hydroxylated monoclinic HfO₂(1̄11) surface (2.3 terminal OH/nm², 2.3 bridging OH/nm²), surface O atom (bonded to 2 Hf, and to C of the adsorbate; 0.8 Å below the adsorbate-free surface's top heavy atom) beside intact adsorbed HCHO, adsorption density 0.76 nm⁻²
functional: r2SCAN+rVV10
remark: a bond of the surface opens
shortest bond length O-Hf: 2.14 Å
longest bond length O-Hf: 2.18 Å
bond length O-C (to the adsorbate): 1.45 Å